TiNi2Si2 (103) surface (I4/mmm) | r2SCAN | surface energy per unit area: 1.71 J/m2
CdSiN2 (100) surface (Pna2_1) | r2SCAN | surface energy per unit area: 1.72 J/m2
Ba2LuBO2N2 (111) surface (C2/m) | r2SCAN (remark: may be polar) | surface energy per unit area: 0.90 J/m2
PbHfO3 (lead hafnium oxide) (R3c), (02-21) surface plane | r2SCAN+rVV10 | surface energy per unit area: 1.37 J/m2